First-principles data

[r²SCAN] rhombohedral LiMgF3 (space group R3c, #161): density = 2.97 g/cm³, energy above competing phases = 13 meV/atom, cohesive energy = 4.74 eV/atom
[r2SCAN+rVV10] Ag2TiSe3 (space group Cmc21): density = 5.70 g/cm³, energy above competing phases = 109 meV/atom, cohesive energy = 3.83 eV/atom
[r2SCAN+rVV10] monoclinic Os3As4Te2 (space group P21/c, #14): density = 11.00 g/cm³, cohesive energy = 5.06 eV/atom
[r2SCAN+U] tetragonal CrGeNbO6 (space group P42nm, #102): density = 5.58 g/cm³
[r²SCAN] monoclinic NaCrH4 (space group P21/c, #14): density = 2.28 g/cm³, energy above competing phases = 42 meV/atom, cohesive energy = 2.42 eV/atom
[r²SCAN] tetragonal Ce2In4SnBi (space group I4/mmm, #139): density = 8.20 g/cm³, cohesive energy = 3.45 eV/atom, states at Fermi level = 0.72 per eV per atom
[r2SCAN+D4] monoclinic BiHgO2Br (space group C2/c, #15): density = 8.30 g/cm³, energy above competing phases = 22 meV/atom
[r2SCAN+rVV10] rhombohedral KTlCl2 (space group R-3m, #166): density = 4.17 g/cm³, energy above competing phases = 21 meV/atom, cohesive energy = 3.21 eV/atom
[r2SCAN+rVV10] orthorhombic CoPSe (cobalt phosphoselenide) (space group Pmn21, #31): density = 6.35 g/cm³, cohesive energy = 4.23 eV/atom, states at Fermi level = 0.023 per eV per atom; vs experiment: CoPSe (pyrite type, high-pressure modification, Pa-3): density = 6.29 g/cm³ (298 K, X-ray density)
[PBE] hexagonal HfCo3Ni2 (space group P6/mmm, #191): density = 10.22 g/cm³, energy above competing phases = 99 meV/atom, cohesive energy = 5.36 eV/atom, states at Fermi level = 1.08 per eV per atom
[PBE] Ti2TaRu2Rh (space group P-3m1), no spin: density = 10.57 g/cm³, cohesive energy = 6.91 eV/atom, states at Fermi level = 1.25 per eV per atom
[PBE] monoclinic CdP4 (cadmium tetraphosphide) (space group P21/c, #14): density = 3.72 g/cm³, cohesive energy = 3.03 eV/atom; vs experiment: density = 3.9 g/cm³ (monoclinic)
[PBE] Rb2LiDyBr6 (space group Fm-3m): density = 3.99 g/cm³, energy above competing phases = 5 meV/atom
[PBE] orthorhombic LaRhGa (space group Pnma, #62): density = 8.19 g/cm³, energy above competing phases = -55 meV/atom, cohesive energy = 5.01 eV/atom, states at Fermi level = 0.67 per eV per atom
[r2SCAN+rVV10] rhombohedral Li11Bi2I5 (space group R3m, #160): density = 3.77 g/cm³, energy above competing phases = 26 meV/atom, cohesive energy = 2.69 eV/atom
[r²SCAN] Cr2Ir3 (space group P-3m1): density = 16.37 g/cm³, energy above competing phases = 80 meV/atom, cohesive energy = 5.83 eV/atom, states at Fermi level = 0.86 per eV per atom
[r2SCAN+rVV10] trigonal GeSiH2Cl6 (space group P3, #143): density = 2.09 g/cm³, energy above competing phases = 51 meV/atom, cohesive energy = 3.13 eV/atom
[PBE] monoclinic BiAlSiO5 (space group C2/c, #15): density = 6.16 g/cm³, energy above competing phases = 43 meV/atom, cohesive energy = 5.61 eV/atom
[r2SCAN+U] triclinic Fe3VO6 (space group P-1, #2): density = 4.70 g/cm³, energy above competing phases = 46 meV/atom
[PBE] orthorhombic AgRuF7 (space group Imma, #74): density = 3.35 g/cm³, energy above competing phases = -25 meV/atom, cohesive energy = 3.49 eV/atom, states at Fermi level = 0.16 per eV per atom
[r2SCAN+rVV10] trigonal LaAl2Ge2 (space group P-3m1, #164): density = 5.04 g/cm³, energy above competing phases = -30 meV/atom, cohesive energy = 4.52 eV/atom, states at Fermi level = 0.35 per eV per atom
[r²SCAN] trigonal PbSnO3 (lead metastannate) (space group P-31m, #162): density = 5.24 g/cm³, energy above competing phases = 32 meV/atom, cohesive energy = 4.53 eV/atom; vs experiment: PbSnO3 (phase not stated): density = 8.1 g/cm³
[r2SCAN+rVV10] orthorhombic CaAs2O6 (space group Fddd, #70), NSP calculation: density = 4.68 g/cm³, cohesive energy = 4.77 eV/atom
[r²SCAN] triclinic In2Ti3TeO12 (space group P1, #1): density = 5.66 g/cm³, cohesive energy = 5.47 eV/atom